{"formula": "Sr₆CN₂S", "sg": "P4/mmm, No. 123", "xc": "PBE", "V/N [Å3/atom]": 25.5}